First-principles data

When near-interfacial C-site Si in the SiO2/4H-SiC(11-20) system (6.8 Å into the 4H-SiC from interface 2, at a site bonded to 4 Si) is calculated with HSE06 (remark: one site in one model; one charge is only metastable; this method missed its lab check), the thermodynamic charge-state transition energy (+2/+1) measured from the valence band top of 4H-SiC is -0.18 eV, the E_CBM − ε(+2/+1) in 4H-SiC is 3.31 eV, the defect level (+2/+1) above EV of a-SiO2 is 1.96 eV and the (+2/+1) charge transition level below the CBM of amorphous SiO2 is 5.52 eV.
We ran HISS on an O vacancy near where Al2O3 meets the (0001) face of 4H-SiC (0.5 Å into the amorphous Al2O3 from interface 2, the C face, (000-1), of 4H-SiC against Al2O3, at a site bonded to 1 Al + 1 C) (remark: one site in one model; a metastable level in HSE06; includes a wider rearrangement of the stack; the carrier is trapped on other atoms nearby; not converged with the cell's size; the same calculation in HSE06 missed its lab check) and found that its thermodynamic charge-state transition energy (0/-1) measured from the valence band top of 4H-SiC is 2.31 eV and its thermodynamic charge-state transition energy (-1/-2) measured from the valence band top of 4H-SiC is 1.65 eV.